First-principles data

InSeO3F (space group P21/m), (100) surface, 8.4 Å film / SevenNet-0 (machine-learned potential) / surface energy 0.31 J m⁻²
tetragonal uranium oxysulfide (space group P4/nmm), (100) surface plane, 3.7 Å film / GGA-PBEsol / surface energy 0.61 J m⁻²